DFT results

| compound | symmetry | functional | formation energy [eV per atom] |
|---|---|---|---|
| NbTiAlO6 | I4, tetragonal | DFT-r2SCAN | -3.1 |
| Ta2MoBAs | Cmcm | r2SCAN+rVV10 | -0.4 |